Calculated properties

formula & space group & theory & remark & formation energy referenced to the Fm$\bar{3}$m phases of AuIn$_2$ and AuPd$_2$ [meV atom⁻¹] \\
\hline
Au$_4$InPd$_7$ & P$\bar{4}$3m & hybrid DFT (HSE06) & doubtful: the cell and its end members may not have kept one structure & -162.9 \\